monoclinic In$_{4}$Nb$_{3}$Hf$_{5}$ [Cm, no. 8] / DFT (r2SCAN) / mean interatomic distance between niobium and its 10 nearest neighbouring atoms 3.041 Å / mean interatomic distance between hafnium and its 10 nearest neighbouring atoms 3.059 Å